DFT results

- Rb$_{2}$PdF$_{6}$ in P$\bar{3}$m1, trigonal: r²SCAN (remark: doubtful) electron band mass 4.06 m0
- HgCd2Zn3Te6 in P3m1: GLLB-SC electron band mass 0.06 m0
- MgCdZn$_{2}$Te$_{2}$S$_{2}$ in Cm, monoclinic: GGA-PBEsol electron band mass 0.13 m0
- MgAs$_{3}$P in Pc, monoclinic: r²SCAN electron band mass 0.34 m0
- Ag3Al2GaSe6 in C2: GGA-PBEsol electron band mass 0.07 m0
- Ga$_{2}$Al$_{2}$PSb$_{3}$ in Amm2, orthorhombic: HSE (remark: doubtful: the gap is so narrow that the bands may be inverted) electron band mass 0.10 m0
- SrPtO$_{3}$ in Cmcm, orthorhombic: r²SCAN+D3(BJ) electron band mass 1.31 m0
- SrAlSiP$_{3}$ in P2$_{1}$, monoclinic: r²SCAN electron band mass 0.67 m0
- RbCdP in P6$_{3}$/mmc, hexagonal: GGA-PBEsol (remark: doubtful: the gap is so narrow that the bands may be inverted) electron band mass 0.04 m0
- ScInTe$_{3}$ in P2$_{1}$/m, monoclinic: optB88-vdW electron band mass 0.53 m0
- CaMgSe2 in P4/mmm: GGA-PBEsol electron band mass 0.28 m0
- InPO4 in I-4: HSE electron band mass 0.60 m0